First-principles data

At the PBEsol + dilute-defect thermodynamics level, Al3 Pt2 (#164) (off-stoichiometric, +0.2 at.% Pt) (remark: the same calculation in r2SCAN missed its lab check on diffusion in compounds; a lower path may exist) shows a total effective activation energy Q for diffusion perpendicular to the c axis by the Al antisite/vacancy defect pair at 300 °C, sum of formation and migration terms of 8.53 eV and a total effective activation energy for diffusion perpendicular to the c axis by vacancy pairs (divacancies) at 300 °C, formation plus migration of 4.82 eV.